Calculated properties

Task: estimate the PBEsol on HSE06 geometries result for a beryllium–titanium defect pair (Be_Al–Ti_Al) in AlN (charge -1, spin 1/2, about Cs symmetry, nucleus: Al with 4 N at 1.85 to 1.90 Å, 3.22 Å from the atom with the most spin, mean of 2 alike).
Answer: net spin on the atom (in its Voronoi cell) 0.006 electrons

Task: estimate the HSE06 result for a cadmium dopant on an indium site (Cd_In) in c-In2O3 (charge +1, spin 1, on the In site with 6 O at a mean 2.19 Å, about C2 symmetry, nucleus: Cd with 6 O at 2.15 to 2.36 Å, part of the defect, 2.34 Å from the atom with the most spin) (remark: a lower, rearranged state exists).
Answer: net spin on the atom (in its Voronoi cell) 0.069 electrons, net s spin on the atom (in its PAW sphere) -0.032 electrons, net p spin on the atom (in its PAW sphere) -0.029 electrons, net d spin on the atom (in its PAW sphere) 0.122 electrons and net f spin on the atom (in its PAW sphere) 0.005 electrons

Task: estimate the DD-PBE0 on HSE06 geometries result for a magnesium–oxygen defect pair (Mg_Si–O_C) in 4H-CSi (4H polytype, charge -1, spin 1/2, on the hexagonal site of C and the quasi-cubic site of Si, about Cs symmetry, nucleus: Si with 4 C at 1.88 to 1.90 Å, 2.72 Å from the atom with the most spin, mean of 2 alike).
Answer: net spin on the atom (in its Voronoi cell) 0.055 electrons

Q: What does HSE06 give for C on O's site next to W on Hf's site in monoclinic HfO2 in P21/c (charge -2, spin 1, on the O site with 4 Hf at a mean 2.20 Å, about C1 symmetry, nucleus: Hf with 6 O at 2.08 to 2.27 Å and 1 C at 2.16 Å, 3.26 Å from the atom with the most spin)?
A: The net spin on the atom (in its Voronoi cell) is 0.024 electrons, the net s spin on the atom (in its PAW sphere) is 0.001 electrons and the net d spin on the atom (in its PAW sphere) is 0.020 electrons.

Q: What does DD-PBE0 on HSE06 geometries give for a tungsten dopant on an indium site (W_In) in GaInO4Zn in P2/m (Ga and Zn ordered in rows, charge +2, spin 1/2, on the In site with 6 O at a mean 2.19 Å, about Ci symmetry, nucleus: W with 6 O at 1.92 to 2.04 Å, part of the defect and with the most spin) (remark: sensitive to the k-mesh)?
A: The net spin on the atom (in its Voronoi cell) is 0.761 electrons.

Q: What does DD-PBE0 on HSE06 geometries give for substitutional chlorine (Cl_Si) in Si (charge 0, spin 1/2, about C1 symmetry, nucleus: Si with 3 Si at 2.31 Å, 4.35 Å from the atom with the most spin) (remark: may be spin-contaminated)?
A: The net spin on the atom (in its Voronoi cell) is -0.242 electrons.

Q: What does PBEsol on HSE06 geometries give for a silicon–hydrogen defect pair (Si_La–H_i) in hexagonal La2O3 (charge +1, spin 1/2, about C1 symmetry, nucleus: Si with 4 O at 1.64 to 1.67 Å, part of the defect, 4.07 Å from the atom with the most spin) (remark: this charge is never the stable one; probably depends on the cell's size)?
A: The net spin on the atom (in its Voronoi cell) is 0.003 electrons.

Q: What does HSE06 give for P on Si's site next to a vacancy of O in HfSiO4 in I41/amd (charge 0, spin 1/2, about Cs symmetry, nucleus: Hf with 7 O at 2.11 to 2.26 Å, with the most spin) (remark: this charge is never the stable one)?
A: The net spin on the atom (in its Voronoi cell) is 0.357 electrons, the net s spin on the atom (in its PAW sphere) is 0.005 electrons, the net p spin on the atom (in its PAW sphere) is 0.006 electrons and the net d spin on the atom (in its PAW sphere) is 0.276 electrons.

Task: estimate the HSE06 result for a magnesium–vacancy defect pair (Mg_Ga–V_P) in GaP (charge -1, spin 1/2, about Cs symmetry, nucleus: Ga with 3 P at 2.38 to 2.46 Å, 3.62 Å from the atom with the most spin, mean of 2 alike).
Answer: net spin on the atom (in its Voronoi cell) 0.064 electrons, net s spin on the atom (in its PAW sphere) 0.022 electrons, net p spin on the atom (in its PAW sphere) 0.020 electrons and net d spin on the atom (in its PAW sphere) 0.006 electrons

Task: estimate the r2SCAN on HSE06 geometries result for Ga on Ge's site next to N on Ge's site in diamond-cubic Ge in Fd-3m (at the measured lattice, charge -1, spin 1/2, about C3v symmetry, nucleus: Ge with 4 Ge at 2.45 to 2.46 Å, 8.27 Å from the atom with the most spin, mean of 6 alike) (remark: the cell is far too small for this state; sensitive to the k-mesh).
Answer: net spin on the atom (in its Voronoi cell) 0.009 electrons

Task: estimate the HSE06 result for a nitrogen–tantalum defect pair (N_O–Ta_Zr) in monoclinic O2Zr (charge +1, spin 1/2, on the O site with 3 Zr at a mean 2.09 Å, about C1 symmetry, nucleus: Zr with 6 O at 2.06 to 2.25 Å and 1 N at 2.18 Å, 2.18 Å from the atom with the most spin) (remark: this charge is never the stable one).
Answer: net spin on the atom (in its Voronoi cell) 0.002 electrons, net s spin on the atom (in its PAW sphere) -0.002 electrons, net d spin on the atom (in its PAW sphere) -0.003 electrons and net f spin on the atom (in its PAW sphere) 0.001 electrons

Q: What does HSE06 give for Cu on Y's site in cubic Y2O3 in Ia-3 (charge +1, spin 1/2, on the Y site with 6 O at a mean 2.28 Å, about C1 symmetry, nucleus: Y with 6 O at 2.20 to 2.29 Å, 2.27 Å from the atom with the most spin)?
A: The net spin on the atom (in its Voronoi cell) is -0.011 electrons, the net s spin on the atom (in its PAW sphere) is -0.002 electrons, the net p spin on the atom (in its PAW sphere) is -0.007 electrons and the net d spin on the atom (in its PAW sphere) is -0.013 electrons.

Q: What does PBEsol on HSE06 geometries give for a cadmium–fluorine defect pair (Cd_Ga–F_i) in GaN (charge -1, spin 1/2, about C1 symmetry, nucleus: F with 3 Ga at 1.99 to 2.17 Å, 1 N at 2.24 Å and 1 Cd at 2.37 Å, part of the defect, 2.24 Å from the atom with the most spin)?
A: The net spin on the atom (in its Voronoi cell) is 0.050 electrons.

Task: estimate the HSE06 result for a nickel dopant on a magnesium site (Ni_Mg) in MgO (charge 0, spin 1, about Oh symmetry, nucleus: Ni with 6 O at 2.11 Å, part of the defect and with the most spin).
Answer: net spin on the atom (in its Voronoi cell) 1.722 electrons, net s spin on the atom (in its PAW sphere) 0.002 electrons and net d spin on the atom (in its PAW sphere) 1.712 electrons

Q: What does PBEsol on HSE06 geometries give for a sulfur–vacancy defect pair (S_O–V_Ga) in β-Ga2O3 in C2/m (charge 0, spin 1/2, on the Ga site with 4 O at a mean 1.84 Å and the O site with 3 Ga at a mean 1.87 Å, about C1 symmetry, nucleus: S with 1 O at 1.60 Å and 1 Ga at 2.30 Å, part of the defect and with the most spin) (remark: a lower, rearranged state exists)?
A: The net spin on the atom (in its Voronoi cell) is 0.495 electrons.

Q: What does PBEsol on HSE06 geometries give for a carbon–fluorine defect pair (C_Al–F_O) in corundum (Al2O3) (charge +3, spin 1/2, about C1 symmetry, nucleus: Al with 6 O at 1.83 to 2.00 Å, 1.88 Å from the atom with the most spin)?
A: The net spin on the atom (in its Voronoi cell) is -0.005 electrons.

Q: What does r2SCAN on HSE06 geometries give for a silicon–vacancy defect pair (Si_Ge–V_Ge) in rutile GeO2 (charge -3, spin 1/2, about C1 symmetry, nucleus: Si with 6 O at 1.76 to 1.81 Å, part of the defect, 1.8 Å from the atom with the most spin)?
A: The net spin on the atom (in its Voronoi cell) is -0.011 electrons.

Task: estimate the DD-PBE0 on HSE06 geometries result for W on C's site in C in Fd-3m (charge +1, spin 1/2, about D2d symmetry, nucleus: W with 12 C at 1.86 to 2.60 Å, part of the defect and with the most spin).
Answer: net spin on the atom (in its Voronoi cell) 0.686 electrons

Task: estimate the DD-PBE0 on HSE06 geometries result for a silver dopant on a silicon site (Ag_Si) in zinc-blende Si0.5Ge0.5 in F-43m (an ordered alloy, charge -1, spin 1, about C3v symmetry, nucleus: Si with 4 Ge at 2.40 Å, 7.84 Å from the atom with the most spin, mean of 6 alike) (remark: the ground state is unsure).
Answer: net spin on the atom (in its Voronoi cell) 0.018 electrons

Q: What does r2SCAN on HSE06 geometries give for a scandium–hydrogen defect pair (Sc_Hf–H_i) in ordered Hf0.5Zr0.5O2 in Pc (polar orthorhombic phase, Hf and Zr in alternate (001) planes, charge +1, spin 1/2, about C1 symmetry, nucleus: Sc with 7 O at 2.05 to 2.32 Å and 1 H at 2.28 Å, part of the defect, 2.15 Å from the atom with the most spin)?
A: The net spin on the atom (in its Voronoi cell) is -0.013 electrons.

Q: What does DD-PBE0 on HSE06 geometries give for a nitrogen–nitrogen defect pair (N_O–N_O) in cassiterite (O2Sn) (charge +1, spin 1/2, about C1 symmetry, nucleus: Sn with 5 O at 2.05 to 2.07 Å and 1 N at 2.23 Å, 3.24 Å from the atom with the most spin) (remark: this charge is never the stable one)?
A: The net spin on the atom (in its Voronoi cell) is 0.028 electrons.

Task: estimate the HSE06 result for a platinum dopant on a gallium site (Pt_Ga) in AsGa (charge 0, spin 3/2, about Td symmetry, nucleus: Pt with 4 As at 2.44 Å, part of the defect and with the most spin) (remark: the ground state is unsure).
Answer: net spin on the atom (in its Voronoi cell) 0.985 electrons, net s spin on the atom (in its PAW sphere) -0.002 electrons, net p spin on the atom (in its PAW sphere) 0.048 electrons and net d spin on the atom (in its PAW sphere) 0.653 electrons

Q: What does PBEsol on HSE06 geometries give for a carbon–titanium defect pair (C_Si–Ti_Si) in beta-N4Si3 in P6_3/m (charge -1, spin 1/2, about Cs symmetry, nucleus: Ti with 5 N at 1.93 to 2.42 Å, part of the defect and with the most spin)?
A: The net spin on the atom (in its Voronoi cell) is 0.705 electrons.

Task: estimate the HSE06 result for a molybdenum dopant on a titanium site (Mo_Ti) in rutile O2Ti in P4_2/mnm (charge -1, spin 3/2, about D2h symmetry, nucleus: Ti with 6 O at 1.90 to 2.01 Å, 2.95 Å from the atom with the most spin, mean of 2 alike).
Answer: net spin on the atom (in its Voronoi cell) 0.051 electrons, net s spin on the atom (in its PAW sphere) 0.002 electrons and net d spin on the atom (in its PAW sphere) 0.050 electrons